formula  symmetry  theory  result
CCoPdSc2  P4/mmm  DFT (r2SCAN)  V/N 14.9 Å³ per atom
CoInS3Ta  P21/m  DFT (r2SCAN)  volume dependence of the magnetic moment, ∂ln m/∂ln V 0.56; K 31.4 GPa
AuCaLaSn  F-43m  DFT (r2SCAN)  position of the reflectivity dip 690 nm; reflectance at the dip 47 %
GdO8PrV2  I-4m2  DFT (r2SCAN)  electron DOS mass mde 0.75 m0; effective density of states in the conduction band at 300 K 1.6e+19 cm^-3; E(next same-spin CB) − E(lowest CB) 0.68 eV; energy separation to the opposite-spin conduction band minimum 0.06 eV; hole mass 4.3 m0; valence-band density-of-states effective mass 7.6 m0
PtBi3  P21/m  r²SCAN+rVV10  V/N 27.7 Å³ per atom
FeNbPd4  Pmmm  DFT (r2SCAN)  V/N 14.9 Å³ per atom
Na3CaB5O10  P-1  hybrid DFT (HSE06)  calculated band-gap energy 6.24 eV
RhPt12Zn3  P4/mmm  DFT (r2SCAN)  mean Bader charge on rhodium atoms 0.33 e; mean Bader charge on platinum atoms -0.23 e; mean Bader charge on zinc atoms 0.81 e
C14H13N3OS  P-1  r²SCAN+rVV10  G-modulus 4.4 GPa; elastic modulus 11.9 GPa; Poisson coefficient 0.34; mass density 1.45 g/cc; K 11.4 GPa; universal anisotropic index 6.8
CeCl5Sc  P21/m  hybrid DFT (HSE06)  calculated band-gap energy 0.88 eV
Cs2I6Re  Fm-3m  r²SCAN+rVV10  effective mass of electrons 1.30 m0
Sr2Cu4AsP3  P-4m2  DFT (r2SCAN)  bare plasma frequency ωpl 4.58 eV; √⟨v_F²⟩ 6.49 ×10⁵ m/s; ρλ 16.3 ×10⁻¹⁶ Ω m²; smallest intraband plasma frequency 2.20 eV; ħω_p (max) 5.39 eV; best-axis ρλ 12.0 ×10⁻¹⁶ Ω m²